First-principles data

r2SCAN meta-GGA predicts that cubic intermetallic Mg₆Ni₂₃ (Fm3̄m, #225) has a net magnetic moment of 0.37 μB per atom.

HSE06 hybrid DFT predicts that hexagonal thallium mercury fluoride TlHgF₃ (P6₃mc, #186) has a net magnetic moment of 0.00 μB per atom.